Computed values

* Re2Co2Pd2GaAl [P-4m2]: r2SCAN density ρ 12.20 g/cm3, average nearest-neighbor distance 2.655 Å, unit cell dimension a 3.855 Å, c 7.327 Å, mean distance d_avg of the 8 nearest atoms from the Re site 2.659 Å
* SrAu2Se2 [C2/c]: PBEsol density ρ 8.618 g/cm3, average nearest-neighbor distance 2.623 Å, unit cell dimension a 5.482 Å, lattice parameter b 14.87 Å, c 6.071 Å, β (conventional cell) 95.19 deg
* Y2CoPd3 [R-3m]: r2SCAN density ρ 8.527 g/cm3, average nearest-neighbor distance 2.765 Å, unit cell dimension a 5.448 Å, c 12.64 Å, mean distance d_avg of the 6 nearest atoms from the Co site 2.628 Å
* PdFe [C2/m]: PBEsol density ρ 10.20 g/cm3, average nearest-neighbor distance 2.518 Å, unit cell dimension a 8.955 Å, lattice parameter b 2.707 Å, c 4.538 Å, β (conventional cell) 106.3 deg